DFT results

Sn3Si3N8 [Imm2]; r2SCAN (remark: doubtful: two programs disagree under PBEsol); formation energy: -0.3 eV per atom
sodium sulfite [P-3, #147]; r2SCAN; lattice constant a: 5.450 Å; lattice constant c: 6.053 Å; vs measured: a = 5.459, c = 6.165 Å
SrPt2CuGa [I-4m2, #119], (100)-oriented surface, d_slab = 6.3 Å; MS-PBEl (remark: doubtful); work function: 3.6 eV
RhCo2Al4 [R-3m], (11-20) surface, 10.2 Å film; HSE06; density of states within about 0.2 eV of the Fermi level: 0.477 states/eV per atom
bismuth indate [R3c, #161], substitutional titanium impurity at the bismuth site, substituted fraction x = 1/8; r2SCAN; substitution energy: -3.3 eV
MgY3Pd2CuAl2 [Amm2], (010) surface, 6.2 Å film; r2SCAN; mean distance to the nearest neighbour: 2.733 Å; distance between the film's outermost nuclei: 4.818 Å; shortest distance between two atoms: 2.600 Å
YPtSn [P-62m, #189], (10-10)-oriented surface, d_slab = 19.3 Å; r²SCAN+SOC; density of states within about 0.2 eV of the Fermi level: 0.409 states/eV per atom
Ti2PtNi2, (100) thin film, approximately 10 Å thick, indexed in the ordered unit cell, with Fe on the outermost Ni sites; PBEsol; mean distance to the nearest neighbour: 2.454 Å; height between the outermost atoms: 8.658 Å; distance from a replaced site to the nearest atom of the rest of the film: 2.513 Å
TiNb2Ru4Al [R-3m, #166], neutral carbon interstitial defect, simulation box of 32 atoms; HISS; density of states within about 0.4 eV of the Fermi level: 0.127 states/eV per atom
PdCu3Ga3 [P6_3/m, #176], (0001)-oriented surface, d_slab = 10.4 Å; OFR2 (remark: doubtful: it includes the strain energy of another functional's geometry); surface energy: 1.1 J/m²
Ru3IrCu2Al6 [P4/mmm, #123], neutral vacancy on the aluminum sublattice (next to 6 Al, 4 Cu and 4 Ir), 48-atom supercell, elemental reference states; r2SCAN; formation energy: 1.7 eV
Ti4Ga5Sn [P4/m, #83]; r2SCAN; density of states within about 0.4 eV of the Fermi level: 0.483 states/eV per atom
Ti6Sn2O [Fm-3m, #225]; r2SCAN; density of states within about 0.4 eV of the Fermi level: 1.081 states/eV per atom
MoPd3Se8 [R-3, #148]; PBEsol; density of states within about 0.4 eV of the Fermi level: 0.580 states/eV per atom
La2NiCuGe2 [P-6m2], (11-20) surface, 6.2 Å film; HSE06 (remark: doubtful: it includes the strain energy of another functional's geometry); surface energy: 1.3 J/m²
cubic perovskite BaMoO3, substitutional tellurium impurity at the molybdenum site, substituted fraction x = 1/8; HSE06 (remark: doubtful: the cell's symmetry or starting geometry may have kept it from a lower structure); substitution energy: 5.0 eV
BaCuGa3 [I4mm, #107]; r2SCAN; formation energy: -0.4 eV per atom
germanium disulfide [P4_2/nmc, #137], substitutional bromine impurity at the sulfur site, substituted fraction x = 1/16; LDA; calculated widest gap near the Fermi level: 0.589 eV; calculated gap between filled and empty levels: 0.000 eV; vs measured: undoped GeS2 (phase not stated): band gap 3.4 eV
MoNi2Si3 [Pmc2_1, #26], substitutional vanadium impurity at the molybdenum site, substituted fraction x = 1/4; HSE06; density of states within about 0.4 eV of the Fermi level: 0.183 states/eV per atom
pyrochlore-type indium disilicate, substitutional tungsten impurity at the indium site, substituted fraction x = 1/8; PBEsol (remark: doubtful: the moment doesn't fit the electron count, so bands are partly filled on this k-mesh); calculated widest gap near the Fermi level: 1.924 eV; calculated gap between filled and empty levels: 0.000 eV
SrCa3O4 [Pm-3m, #221], substitutional silver impurity at the strontium site, substituted fraction x = 1/4; HSE06; calculated widest gap near the Fermi level: 3.535 eV; calculated gap between filled and empty levels: 0.000 eV; net spin moment of the cell: 1 μB; largest spin moment on one atom: 0.310 μB
MnPbTeO6 [P312, #149], (11-20)-oriented surface, d_slab = 10.2 Å; HSE06 (remark: not the ground state); surface energy: 1.0 J/m²
Zr4TaNbSi4 [P4/m, #83]; SevenNet-l3i5 (machine-learned potential); bulk modulus: 150 GPa
Pb5Sn2Se7 [Immm, #71], neutral antisite tin on the selenium sublattice (site 4 of 4), simulation box of 28 atoms; HSE06 (remark: doubtful); net spin moment of the cell: 0.500 μB; largest spin moment on one atom: 0.112 μB